{"formula": "MgPd6As", "sg": "P4/mmm, tetragonal", "xc": "DFT (r2SCAN)", "density of states at the Fermi energy [per eV per atom]": 0.66}
{"formula": "ordered TaW0.5Mo1.5", "sg": "Cmmm, orthorhombic", "xc": "DFT (r2SCAN)", "density of states at the Fermi energy [per eV per atom]": 0.46}
{"formula": "La2MnPt4Si3", "sg": "P-4m2, tetragonal", "xc": "DFT (r2SCAN)", "density of states at the Fermi energy [per eV per atom]": 0.44}
{"formula": "Ba2PdZn7", "sg": "P-4m2", "xc": "DFT (r2SCAN)", "density of states at the Fermi energy [per eV per atom]": 0.59}
{"formula": "Rh2TiGe", "sg": "I4/mmm", "xc": "DFT (r2SCAN)", "density of states at the Fermi energy [per eV per atom]": 0.28}
{"formula": "Ta6Nb5Au", "sg": "Immm, orthorhombic", "xc": "DFT (r2SCAN)", "density of states at the Fermi energy [per eV per atom]": 1.00}
{"formula": "ZrTiRu", "sg": "Cmcm, orthorhombic", "xc": "DFT (r2SCAN)", "density of states at the Fermi energy [per eV per atom]": 0.75}
{"formula": "NiZn2Si2", "sg": "C2/m", "xc": "DFT (r2SCAN)", "density of states at the Fermi energy [per eV per atom]": 0.23}
{"formula": "Pd2Ge3", "sg": "Pnma, orthorhombic", "xc": "DFT (r2SCAN)", "density of states at the Fermi energy [per eV per atom]": 0.19}
{"formula": "Ca2Pd5Zn2Sb", "sg": "P4/mbm", "xc": "DFT (r2SCAN)", "density of states at the Fermi energy [per eV per atom]": 0.23}
{"formula": "PdAgAl2", "sg": "P4/mmm, tetragonal", "xc": "DFT (r2SCAN)", "density of states at the Fermi energy [per eV per atom]": 0.20}
{"formula": "Y2Pd3Ag2", "sg": "C2/m", "xc": "DFT (r2SCAN)", "density of states at the Fermi energy [per eV per atom]": 0.47}